Computed values

[r2SCAN+rVV10] amorphous SiO₂ film surface with an areal OH density of 4.1/nm², reaction OH* + MeSO3H → O3SMe* + H2O (MeSO3H = methanesulfonic acid), 1.45 nm² cell (remark: this method missed its lab check on barriers; one patch of a glass that a learned potential made; the slab has a lower form): ETS − EIS, with the adsorbed state as initial state (IS) = 0.64 eV, apparent barrier (transition state vs. separated reactants) = -0.60 eV